{"formula": "Zn0.375Mg0.625V2O4", "sg": "I41/a, no. 88", "case": "random alloy", "xc": "r²SCAN+U", "mean absolute spin magnetic moment within V atomic spheres [μB]": 1.50}